DFT results

When orthorhombic elemental rhodium (Rh) (space group #63) is calculated with r2SCAN meta-GGA, the mean Bader charge on rhodium atoms is 0.00 e.
When hexagonal EuMgRh (space group #189) is calculated with r2SCAN meta-GGA, the g(E_F) is 1.09 per eV per atom.
When tetragonal O6Rh2W (space group #136) is calculated with r2SCAN meta-GGA, the Rh 4d electron count per atom (filled states) is 7.2, the occupied Rh 4d band centre relative to E_F is -2.95 eV, the W 5d electron count per atom (filled states) is 3.1, the occupied W 5d band centre relative to E_F is -6.06 eV, the O 2p electron count per atom (filled states) is 4.8 and the occupied O 2p band centre relative to E_F is -5.03 eV.
When monoclinic Ca3La2O14Sb3 (space group #12) is calculated with r2SCAN meta-GGA, the mean Bader charge on calcium atoms is 1.62 e, the mean Bader charge on lanthanum atoms is 2.18 e, the mean Bader charge on antimony atoms is 3.08 e and the mean Bader charge on oxygen atoms is -1.32 e.
We ran r2SCAN meta-GGA on tetragonal Mg3PdRh2 (space group #123) and found that its Rh 4d contribution to N(E_F) in states per eV per Rh atom is 0.54 and its Pd 4d contribution to N(E_F) in states per eV per Pd atom is 0.13.
We ran r2SCAN meta-GGA on monoclinic Ag2Na3Sn4 (space group #12) and found that its interband imaginary permittivity ε″ at 3 eV is 18 and its interband imaginary permittivity ε″ at 5 eV is 4.1.
We ran r²SCAN+U on rhombohedral CoMg2NpO6 (space group #146) and found that its ΔH_f is -2.6 eV per atom.
We ran r²SCAN+rVV10 on (NH4)4(UO2)2(C2O4)3(SCN)2·2H2O (space group P-1) and found that its nearest-neighbour O–H distance is 0.97 Å, its nearest-neighbour N–H distance is 1.02 Å, its nearest-neighbour C–N distance is 1.18 Å, its nearest-neighbour C–O distance is 1.23 Å, its nearest-neighbour C–S distance is 1.60 Å and its nearest-neighbour U–O distance is 1.78 Å.
We ran r2SCAN meta-GGA on tetragonal CaGe2N4Zn (space group #82) and found that its ΔE_hull is 83 meV/atom, its energy of cohesion is 4.30 eV per atom and its calculated density is 5.12 g/cm^3.
When triclinic C9H7NaO7 (space group #2) is calculated with r²SCAN+rVV10, the ΔE_hull is 132 meV/atom, the energy of cohesion is 5.21 eV per atom and the calculated density is 1.81 g/cm^3.
We ran r²SCAN+rVV10 on monoclinic Cu3K3Nb2S8 (space group #15) and found that its K 3p electron count per atom (filled states) is 6.0, its K 3p-band center vs. VBM (occupied states) is -13.54 eV, its Cu 3d electron count per atom (filled states) is 9.6, its Cu 3d-band center vs. VBM (occupied states) is -2.01 eV, its Nb 4d electron count per atom (filled states) is 4.1 and its S 3p electron count per atom (filled states) is 4.7.
We ran r2SCAN meta-GGA on trigonal CoCr4Te8 (space group #164) and found that its worst-axis resistivity scaling figure of merit ρ_0 × λ is 56.2 ×10⁻¹⁶ Ω m² and its spin polarization P of the electric current is 19 %.